According to r2SCAN, Ac2 Cu1 O6 Sn1 in C2/m, #12 has a computed smallest direct gap of 1.36 eV and a bandgap calculated with spin–orbit coupling (SOC) of 1.19 eV. At the r2SCAN+rVV10 level, Cl9 Cs3 Sn2 Sr1 in P-3m1, #164 shows an enthalpy of formation of -2.01 eV per atom. According to r2SCAN, Ba1 Sn3 Sr1 in Cmcm, #63 has a N(E_F) of 0.34 per eV per atom. At the r2SCAN level, Ga1 Mn2 in Pnma, #62 shows a mean net atomic charge of Mn from Bader analysis of 0.27 e and a mean net atomic charge of Ga from Bader analysis of -0.55 e. At the r2SCAN+rVV10 level, C8H10 in P21/c shows a shear elastic modulus of 5.3 GPa, a Young's modulus of elasticity of 13.4 GPa, a Poisson's ratio (μ) of 0.27, a mass density of 1.17 g cm⁻³, a bulk modulus of elasticity of 9.7 GPa and a universal anisotropy index (5G_V/G_R + K_V/K_R − 6) of 0.70. At the r2SCAN level, B2 Co3 U1 in P6/mmm, #191 shows a free-carrier plasma frequency of 3.65 eV, a v_F,rms of 3.85 ×10⁵ m/s, an electrical resistivity times electron MFP of 16.1 ×10⁻¹⁶ Ω m², a lowest free-carrier plasma energy of 2.29 eV, a Drude plasma energy (maximum over directions) of 5.43 eV and a resistivity × MFP along the best axis of 7.74 ×10⁻¹⁶ Ω m². At the r2SCAN level, Pd1 Pt2 Ti3 in Cmmm, #65 shows a first-neighbor distance r(Ti–Pt) of 2.77 Å and a first-neighbor distance r(Ti–Pd) of 2.78 Å. According to r2SCAN, Bi1 O6 Sb1 Sc1 in P-31c, #163 has a spectral reflectance R(λ) at 450 nm of 16 %, a spectral reflectance R(λ) at 550 nm of 20 %, a spectral reflectance R(λ) at 633 nm of 16 % and a spectral reflectance R(λ) at 650 nm of 16 %. At the r2SCAN+U level, Cu2 Eu1 F8 K1 in I422, #97 shows a Eu magnetic moment of 5.93 μB, a Cu magnetic moment of 0.79 μB and a F magnetic moment of 0.04 μB. At the r2SCAN level, As1 Ir1 Zr2 in P2_1/m, #11 shows a resistivity × MFP, worst axis of 23.4 ×10⁻¹⁶ Ω m². According to r2SCAN, Al1 La4 in I4/m, #87 has an electric field gradient V_zz at La of -12.4 ×10²¹ V/m², a La quadrupolar asymmetry parameter η_Q of 0.44, a La NQCC (absolute value) of 61.6 MHz, a max. NQR freq. (La) of 12.9 MHz, an electric field gradient V_zz at Al of -0.16 ×10²¹ V/m² and an Al quadrupolar asymmetry parameter η_Q of 0.00. At the r2SCAN level, Hg1 O7 P2 Pd1 in C2/c, #15 shows a shear elastic modulus of 22.2 GPa, a Young's modulus of elasticity of 56.9 GPa, a Poisson's ratio (μ) of 0.28, a mass density of 5.22 g cm⁻³, a bulk modulus of elasticity of 30.6 GPa and a universal anisotropy index (5G_V/G_R + K_V/K_R − 6) of 6.7. At the r2SCAN level, Y2Nb2C3 in C2/m (remark: metallic, and in good metals electrons carry most of the heat) shows a B/G of 1.40, a longitudinal sound velocity of 7.02 km s⁻¹, a v_t of 4.24 km s⁻¹, an average sound velocity of 4.69 km s⁻¹, a Debye temp. of 558 K and a minimum phonon thermal conductivity of 1.4 W/mK. According to r2SCAN, ordered In0.4Ga0.4Al0.2 in P4/mbm, #127 has an unscreened free-electron (Drude) plasma energy of 8.48 eV, a lowest unscreened intraband plasma energy over electric-field directions of 8.26 eV, a lowest plasmon energy of 12.52 eV, a plasmonic quality factor −ε_1/ε_2 at 633 nm of 1.9, a solar absorptivity of the opaque material of 11 % and a visible transmittance T_vis at a film thickness of 10 nm of 11 %. According to r2SCAN+U, Cs2 Mn1 O4 Rb1 in Imm2, #44 has an electron effective mass along b of 4.0 m_0, a m_e* along a of 9.6 m_0 and a conduction-band effective mass along c of 13 m_0. According to r2SCAN, τ-Ti3Co20B6 has a bulk modulus K of 238 GPa. According to r2SCAN, O6 Rb2 Sr2 Te1 in C2/m, #12 has a r2SCAN band gap without spin-orbit coupling of 2.93 eV. According to r2SCAN, Cr1 Ru1 Ta6 in I4/mmm, #139 has a small-sphere absorption in water over the 400–700 nm range of 12 μm²/μm³ and a small-sphere absorption in water over the 700–1350 nm range of 4.3 μm²/μm³. According to r2SCAN+U, Cl7 Cs2 U1 in C2/c, #15 has a Cs 5p electron count per atom (filled states) of 6.0, a centre of gravity of the occupied Cs 5p states with respect to the top of the valence band of -6.68 eV, a U 6d electron count per atom (filled states) of 2.5, a U 5f electron count per atom (filled states) of 2.6, a centre of gravity of the occupied U 5f states with respect to the top of the valence band of -1.58 eV and a Cl 3p electron count per atom (filled states) of 5.4. At the r2SCAN+rVV10 level, Cs3 Pa1 Se3 in C2/m, #12 shows a mean Cs Bader volume of 41.6 Å^3, a mean Pa Bader volume of 27.1 Å^3 and a mean Se Bader volume of 47.5 Å^3. At the r2SCAN level, Ce1 Mn2 Si2 in I4/mmm, #139 shows a resistivity × MFP, worst axis of 27.7 ×10⁻¹⁶ Ω m² and a transport spin polarisation of -19 %. At the r2SCAN level, C4 Hf8 N1 in R-3m, #166 shows a free-carrier plasma frequency of 2.63 eV, a v_F,rms of 3.41 ×10⁵ m/s, an electrical resistivity times electron MFP of 26.9 ×10⁻¹⁶ Ω m², a lowest free-carrier plasma energy of 2.34 eV, a Drude plasma energy (maximum over directions) of 2.76 eV and a resistivity × MFP along the best axis of 24.7 ×10⁻¹⁶ Ω m². According to r2SCAN, Nb1 Ta8 in I4/mmm, #139 has a L* of 69, a CIE a* of 12, a CIELAB b* of -4 and a CIELAB chroma C* of 12. According to r2SCAN+rVV10, Ag1 Ba1 Bi1 Sr1 in F-43m, #216 has a first-neighbor distance r(Ba–Ag) of 3.54 Å, a first-neighbor distance r(Ba–Bi) of 3.54 Å and a first-neighbor distance r(Sr–Ag) of 3.54 Å. According to r2SCAN, Fe1 Sb1 Sc4 in C2/c, #15 has a N_3d(E_F) of Sc in states/(eV·Sc atom) of 0.56, a N_3d(E_F) of Fe in states/(eV·Fe atom) of 0.43, a N_5s(E_F) of Sb in states/(eV·Sb atom) of 0.010 and a N_5p(E_F) of Sb in states/(eV·Sb atom) of 0.092. At the HSE06 level, Sr4Fe4O11 in Pnnm shows a computed smallest direct gap of 0.76 eV. According to r2SCAN, RbCd2F5 in Immm has a mean Rb Bader volume of 23.4 Å^3, a mean Cd Bader volume of 13.8 Å^3 and a mean F Bader volume of 13.9 Å^3. According to r2SCAN shifted to the HSE06 gap, CaHfIrO6 in P-31c has a static refractive index n(0) of 2.38, an ε_inf of 5.68, a refractive index n (λ = 589 nm) of 2.96, a zero-frequency electronic birefringence Δn(0) of 0.265, a Δn at 589 nm of 0.596 and a direct optical absorption onset E_onset at 1 μm⁻¹ of 2.10 eV. At the r2SCAN level, Mg1 Rh5 Si2 Y2 in P4/mbm, #127 shows a real part of the dielectric function at 633 nm of -3.9 and an Im(ε) at 633 nm of 17. At the r2SCAN level, Mo1 Nb3 in Fm-3m, #225 shows a mean net atomic charge of Nb from Bader analysis of 0.24 e and a mean net atomic charge of Mo from Bader analysis of -0.73 e. At the r2SCAN level, Nb2Ru2BiAs in Pm shows an enthalpy of formation of -0.35 eV per atom. At the r2SCAN+U level, BiFe6O2(PO4)6 in Pm shows a Bi 6s electron count per atom (filled states) of 1.9, a centre of gravity of the occupied Bi 6s states with respect to the Fermi energy of -8.64 eV, a Bi 6p electron count per atom (filled states) of 1.2, a centre of gravity of the occupied Bi 6p states with respect to the Fermi energy of -4.67 eV, a Fe 3d electron count per atom (filled states) of 5.6 and a centre of gravity of the occupied Fe 3d states with respect to the Fermi energy of -5.69 eV.